{"formula": "orthorhombic ordered Mg0.2Zn0.8S", "sg": "No. 44", "xc": "r2SCAN+rVV10", "enthalpy of formation [eV per atom]": -1.10}
{"formula": "orthorhombic Ga2ZnIr2RuGe2", "sg": "No. 34", "xc": "HSE06", "calculated band-gap energy [eV]": 0.32}
{"formula": "cubic Al6Ga6Tb4Li", "sg": "No. 229", "xc": "r2SCAN, at 300 K with vibrations", "phonon-corrected volume V at 300 K from the r2SCAN meta-GGA [Å3/atom]": 19.15}
{"formula": "hexagonal HfScB4", "sg": "No. 191", "xc": "r2SCAN", "density [g cm⁻³]": 7.41, "formation energy with respect to competing phases [meV per atom]": 7, "cohesive energy (E_coh) [eV per atom]": 6.85, "density of states at the Fermi level [per eV per atom]": 0.20}
{"formula": "trigonal LaCa2Na4N2", "sg": "No. 164", "case": "spin-orbit: if heavy", "xc": "phonons alone in r2SCAN, at 300 K", "phonon-limited electrical resistivity at 300 K (r2SCAN, including any spin-orbit correction) [uOhm cm]": 7.18, "electron MFP at 300 K (r²SCAN, incl. SOC correction if any) [nm]": 32.2}
{"formula": "MgBe3Te4", "sg": "I-42m", "case": "temperature: 300, mass of: Mg, mass: 9.0", "xc": "Boltzmann equation in r2SCAN, with Mg's mass set to 9", "off-diagonal share of the phonon thermal conductivity at 300 K from r2SCAN Boltzmann transport with one atomic species assigned a different mass [%]": 0.70, "relative weight of four-phonon processes in the scattering of heat-conducting phonons at 300 K after changing the mass of one atomic species (r2SCAN Boltzmann transport) [%]": 7.3, "κ-weighted median phonon MFP at 300 K with mass substitution on one element (Boltzmann transport, r2SCAN meta-GGA) [nm]": 111.3, "a-axis lattice thermal conductivity κ_lat at 300 K with mass substitution on one element (r2SCAN, phonon BTE) [W/m·K]": 19.64, "b-axis lattice thermal conductivity at 300 K (BTE, r2SCAN) with the atomic mass of one element changed [W/m·K]": 19.64, "κL along c at 300 K (r2SCAN BTE, mass of one atomic species changed) [W/m·K]": 18.07}
{"formula": "tetragonal TcLaO5", "sg": "No. 141", "xc": "r2SCAN with independent particles and HSE06's gap, at 589 nm", "birefringence at 589 nm (if below the direct band gap)": 0.159, "refractive index at 589 nm (for photon energies below the direct gap)": 2.20}
{"formula": "tetragonal ordered Hg0.5Zn0.5As2", "sg": "No. 76", "case": "(110) face", "xc": "r2SCAN+rVV10", "remark": "perhaps lowered by a distortion", "specific surface energy [J m-2]": 0.67}